Calculations on the nitrogen-tantalum pair (Nᵢ–Ta_Hf) in monoclinic HfO₂ (charge +1, spin 1/2, about C1 symmetry, nucleus: Ta with 7 O at 2.00 to 2.27 Å and 1 N at 2.10 Å, part of the defect, 2.1 Å from the atom with the most spin) with DD-PBE0 on HSE06 geometries (remark: transition-metal guests' couplings missed their lab check; this charge is never the stable one; the PAW potential made test molecules' isotropic parts too large; the isotropic part lacks core polarization) yield an isotropic ¹⁸¹Ta hyperfine coupling a of -31.3 MHz.
Calculations on the tantalum-strontium pair (TaZr–SrZr) in monoclinic O₂Zr (charge 0, spin 1/2, about C1 symmetry, nucleus: Ta with 7 O at 1.86 to 2.26 Å, part of the defect, 3.92 Å from the atom with the most spin) with PBEsol on HSE06 geometries (remark: transition-metal guests' couplings missed their lab check; this charge is never the stable one; the PAW potential made test molecules' isotropic parts too large; the isotropic part lacks core polarization) yield an isotropic ¹⁸¹Ta hyperfine coupling a of -0.73 MHz.